crystal, system, theory, remark, result
bare W(110), "reaction Hf(MeCp)2Me(OMe) → C14H19HfO* + H* (by C-H scission; Hf(MeCp)2Me(OMe) = methoxo(methyl)bis(methylcyclopentadienyl)hafnium) at a full inhibitor layer of butylphosphonic acid (bound by BuPO3H2 → PC4H10O3* + ½ H2; 5.4 per nm²), less one molecule per cell,, 1.48 nm² cell, gas at 10 Pa", transition-state theory on rev-vdW-DF2//r²SCAN+rVV10, "not checked against measurements; from a constrained structure, not a true saddle; the reference layer relaxed to a lower form; with estimated vibrations", "log k (base 10, k in s⁻¹) for the surface reaction from the adsorbed state at 250 °C -33.3"
a-Si3N4 with 4.3 NH2/nm² and 4.3 NH/nm², "reaction [C4H10O3Si]H* + MoO2Cl2 → [C4H10O3Si]MoO2Cl* + HCl at a full inhibitor layer of butyltrihydroxysilane (bound by Si(nBu)(OH)3 + NH2* → SiC4H11O3* + NH3; 3.4 per nm²), less one molecule per cell,, 10 Pa gas pressure, 1.16 nm² cell", transition-state theory on optB88-vdW//r²SCAN+rVV10, not checked against measurements; its edge-sharing tetrahedra may be unusually reactive; one patch of a glass that a learned potential made; the reference layer relaxed to a lower form; the slab has a lower form; with estimated vibrations, "log k (base 10, k in s⁻¹) for the surface reaction from the adsorbed state at 400 °C 5.1"
amorphous TiO2 with 4.1 OH per nm², "reaction O-H* + MoCp2H2 → O-MoH2(C5H5)* + CpH (MoCp2H2 = bis(cyclopentadienyl)dihydridomolybdenum), 1.46 nm² cell, gas at 10 Pa", transition-state theory on optB88-vdW//r²SCAN+rVV10, r2SCAN+rVV10 missed its lab check on sticking probabilities; a lower path may exist; one patch of a glass that a learned potential made; with estimated vibrations, "log k (base 10, k in s⁻¹) for the surface reaction from the adsorbed state at 250 °C -1.0"
bare Cu(111), "reaction AlMe3 → AlMe2* + Me* (AlMe3 = trimethylaluminium) at a full inhibitor layer of butanethiol (bound by BuSH → C4H9S* + ½ H2; 6.1 per nm²), less one molecule per cell,, 1.48 nm² cell, gas at 10 Pa", transition-state theory on optB88-vdW//r²SCAN+rVV10, "not checked against measurements; from a constrained structure, not a true saddle; the top may be a constrained point on the way into the layer; with estimated vibrations", "log k (base 10, k in s⁻¹) for the surface reaction from the adsorbed state at 250 °C 6.0"
amorphous HfO2 film surface with an areal OH density of 6.7/nm², "reaction Hf(NMe2)4 → HfC8H24N4(H)* (in which the surface's O-H bond parts, with what it took from the surface in brackets; Hf(NMe2)4 = tetrakis(dimethylamido)hafnium) at a full inhibitor layer of chlorotrimethylsilane (bound by SiMe3Cl + H* → SiC3H9* + HCl; 2.5 per nm²), less one molecule per cell,, 10 Pa gas pressure, 1.19 nm² cell", transition-state theory on optB88-vdW//r²SCAN+rVV10, not checked against measurements; one patch of a glass that a learned potential made; with estimated vibrations, "log k (base 10, k in s⁻¹) for the surface reaction from the adsorbed state at 250 °C 7.7"
amorphous SiO2 film surface with an areal OH density of 4.1/nm², "reaction O-H* + MoOF4 → O-MoF4(OH)*, 10 Pa gas pressure, 1.45 nm² cell", transition-state theory on rev-vdW-DF2//r²SCAN+rVV10, this method missed its lab check on sticking probabilities; one patch of a glass that a learned potential made; the slab has a lower form; with estimated vibrations, "log k (base 10, k in s⁻¹) for the surface reaction from the adsorbed state at 250 °C 7.2"
bare Ru(0001), "reaction Ru(C6H6)(chd) → C12H13Ru* + H* (by C-H scission; Ru(C6H6)(chd) = (benzene)(1,3-cyclohexadiene)ruthenium) at a full inhibitor layer of (dimethylamino)trimethylsilane (bound by SiMe3(NMe2) → SiC5H14N* + ½ H2; 1.9 per nm²), 1.57 nm² cell, gas at 10 Pa", transition-state theory on optB88-vdW//r²SCAN+rVV10, "not checked against measurements; the inhibitors move aside, over an unknown barrier; with estimated vibrations", "log k (base 10, k in s⁻¹) for the surface reaction from the adsorbed state at 250 °C 9.3; common logarithm of the rate coefficient for the reverse process (per second) at 250 °C 7.5; log10 γ (γ = reaction probability per collision) at 250 °C -2.2"
clean (0001) facet of Co, "reaction [C2H5O]* + Ru(EtCp)2 → EtCp* + [C2H5O]Ru(EtCp) (Ru(EtCp)2 = bis(ethylcyclopentadienyl)ruthenium) at a full inhibitor layer of ethanol (bound by EtOH → C2H5O* + ½ H2; 5.4 per nm²), 10 Pa gas pressure, 1.47 nm² cell", transition-state theory on rev-vdW-DF2//r²SCAN+rVV10, "not checked against measurements; a higher saddle may lie on the way; an inhibitor lifts off the surface, over an unknown barrier; an unconfirmed saddle; with estimated vibrations", "log k (base 10, k in s⁻¹) for the surface reaction from the adsorbed state at 250 °C -18.2"
clean (100)-oriented TiN surface, "reaction [C5HF6O2]* + MoO2Cl2 → Cl* + [C5HF6O2]MoO2Cl* at a full inhibitor layer of hexafluoroacetylacetone (enol) (bound by Hhfac → C5HO2F6* + ½ H2; 2.8 per nm²), 10 Pa gas pressure, 1.78 nm² cell", transition-state theory on rev-vdW-DF2//r²SCAN+rVV10, not checked against measurements; its electronic state is in doubt; with estimated vibrations, "log k (base 10, k in s⁻¹) for the surface reaction from the adsorbed state at 400 °C -9.4"
amorphous Al2O3 film surface with an areal OH density of 7.2/nm², "reaction O-H* + Hf(NMe2)4 → O-Hf(NMe2)3* + HNMe2 (Hf(NMe2)4 = tetrakis(dimethylamido)hafnium) at a full inhibitor layer of acetic acid (bound by AcOH + OH* → C2H3O2* + H2O; 5.4 per nm²), less one molecule per cell,, 10 Pa gas pressure, 1.11 nm² cell", transition-state theory on HSE06-D3(BJ)//r²SCAN+rVV10, "not checked against measurements; from a constrained structure, not a true saddle; one patch of a glass that a learned potential made; the reference layer relaxed to a lower form; the slab has a lower form; with estimated vibrations", "log k (base 10, k in s⁻¹) for the surface reaction from the adsorbed state at 250 °C -9.1"
clean (110) facet of Mo, "reaction MoO2Cl2 → MoO2Cl* + Cl* at a full inhibitor layer of ethanethiol (bound by EtSH → C2H5S* + ½ H2; 5.9 per nm²), 10 Pa gas pressure, 1.54 nm² cell", transition-state theory on rev-vdW-DF2//r²SCAN+rVV10, "not checked against measurements; from a constrained structure, not a true saddle; the adsorbed precursor is ionized, so this holds only at about one per cell; the top may be a constrained point on the way into the layer; with estimated vibrations", "log k (base 10, k in s⁻¹) for the surface reaction from the adsorbed state at 400 °C 2.6"
"amorphous WO3 slab with a surface OH density of 4.1 per nm², modeling the native oxide on tungsten", "reaction Hf(NO3)4 → Hf(NO3)3* + NO3*, 10 Pa gas pressure, 1.46 nm² cell", transition-state theory on ωB97M-V//r²SCAN+rVV10, r2SCAN+rVV10 missed its lab check on sticking probabilities; one patch of a glass that a learned potential made; the saddle covers only part of the step; with estimated vibrations, "log k (base 10, k in s⁻¹) for the surface reaction from the adsorbed state at 250 °C 7.3"
"Si(100)-(2×1), with one H on each dimer atom", "reaction Si-H* + Ru(tmm)(CO)3 → Si-Ru(CO)3(tmm·H)* (Ru(tmm)(CO)3 = tricarbonyl(trimethylenemethane)ruthenium) at a full inhibitor layer of butylphosphonic acid (bound by BuPO3H2 + H* → PC4H10O3* + H2; 5.1 per nm²), 1.18 nm² cell, gas at 10 Pa", transition-state theory on rev-vdW-DF2//r²SCAN+rVV10, "not checked against measurements; a surface atom is drawn up, over an unknown barrier; from a constrained structure, not a true saddle; its electronic state is in doubt; other bonds change too; with estimated vibrations", "log k (base 10, k in s⁻¹) for the surface reaction from the adsorbed state at 250 °C -41.8"
amorphous Ta2O5 film surface with an areal OH density of 4.7/nm², "reaction O-H* + Hf(NMe2)4 → O-Hf(NMe2)3* + HNMe2 (Hf(NMe2)4 = tetrakis(dimethylamido)hafnium) at a full inhibitor layer of trimethoxy(propyl)silane (bound by Si(nPr)(OMe)3 + H* → SiC5H13O2* + CH4O; 1.6 per nm²), 10 Pa gas pressure, 1.27 nm² cell", transition-state theory on rev-vdW-DF2//r²SCAN+rVV10, not checked against measurements; one patch of a glass that a learned potential made; other bonds change too; the slab has a lower form; with estimated vibrations, "log k (base 10, k in s⁻¹) for the surface reaction from the adsorbed state at 250 °C 10.3; common logarithm of the rate coefficient for the reverse process (per second) at 250 °C 7.7; log10 γ (γ = reaction probability per collision) at 250 °C -2.2"
clean (111) facet of Pt, "reaction Mo(MeCp)(CO)2(NO) → Mo(MeCp)(CO)2* + NO* (Mo(MeCp)(CO)2(NO) = dicarbonyl(methylcyclopentadienyl)(nitrosyl)molybdenum), 10 Pa gas pressure, 1.07 nm² cell", transition-state theory on rev-vdW-DF2//r²SCAN+rVV10, this method missed its lab check on sticking probabilities; its electronic state is in doubt, "log k (base 10, k in s⁻¹) for the surface reaction from the adsorbed state at 250 °C 11.3"
"AlN(0001), with NH2 on three in four of the top Al atoms and NH3 on the rest", "reaction N-H* + MoO2Br2 → N-MoOBr2(OH)*, 1.00 nm² cell, gas at 10 Pa", transition-state theory on ωB97M-V//r²SCAN+rVV10, "r2SCAN+rVV10 missed its lab check on sticking probabilities; a lower path may exist; a proton moves first, over the path's highest saddle; includes a surface proton's move; other bonds change too; the polar slab has an unscreened field; with estimated vibrations", "log k (base 10, k in s⁻¹) for the surface reaction from the adsorbed state at 250 °C 13.0"
"monoclinic ZrO2(-111), hydroxylated (4.5 bridging OH per nm²)", "reaction O-[C3H9Si]* + MoCl5 → O-MoCl4* + [C3H9Si]Cl at a full inhibitor layer of (dimethylamino)trimethylsilane (bound by SiMe3(NMe2) + H* → SiC3H9* + C2H7N; 3.0 per nm²), less one molecule per cell,, 10 Pa gas pressure, 1.33 nm² cell", transition-state theory on rev-vdW-DF2//r²SCAN+rVV10, not checked against measurements; an unconfirmed saddle; other bonds change too; with estimated vibrations, "log k (base 10, k in s⁻¹) for the surface reaction from the adsorbed state at 400 °C 4.2"